First-principles data

* MoO2Cl adsorbed on Mo/Si-terminated tetragonal MoSi2(110): r²SCAN+rVV10//rev-vdW-DF2 (remark: the same calculation in rev-vdW-DF2 missed its lab check on binding energies) harmonic free energy of adsorption at 10 Pa (200 °C) -3.11 eV, harmonic free energy of adsorption at 10 Pa (300 °C) -2.81 eV, harmonic free energy of adsorption at 10 Pa (400 °C) -2.52 eV
* AlH(CH3)2 adsorbed on Al-terminated RuAl(100): rev-vdW-DF2 (remark: this method missed its lab check on binding energies) harmonic free energy of adsorption at 10 Pa (200 °C) -0.55 eV, harmonic free energy of adsorption at 10 Pa (300 °C) -0.26 eV, harmonic free energy of adsorption at 10 Pa (400 °C) 0.03 eV
* CHCOH/Rh(111): RPBE//rev-vdW-DF2 (remark: the same calculation in rev-vdW-DF2 missed its lab check on binding energies) harmonic free energy of adsorption at 10 Pa (200 °C) -1.25 eV, harmonic free energy of adsorption at 10 Pa (300 °C) -0.97 eV, harmonic free energy of adsorption at 10 Pa (400 °C) -0.69 eV
* Hacac adsorbed on Mo(321), Hacac: acetylacetone (enol): RPBE//rev-vdW-DF2 (remark: the same calculation in rev-vdW-DF2 missed its lab check on binding energies) harmonic free energy of adsorption at 10 Pa (200 °C) 0.04 eV, harmonic free energy of adsorption at 10 Pa (300 °C) 0.34 eV, harmonic free energy of adsorption at 10 Pa (400 °C) 0.63 eV